Computed values

Q: What does r²SCAN ΔSCF on r²SCAN+rVV10 geometries give for a surface F atom (bonded to Hf; 0.4 Å below the adsorbate-free surface's top heavy atom; one of 2 alike) beside intact adsorbed acetone on fluorinated monoclinic HfO2(-111) surface (18.3 F/nm²) (coverage 0.76 × 10¹⁴ cm⁻²) (remark: its lab check passed, but had no case like this; the surface is metastable, as it has a lower form; a bond of the surface opens)?
A: The binding energy Eb of the fluorine 1s level with respect to the vacuum level of the surface without adsorbates (calibrated to one measured line) is 691.18 eV.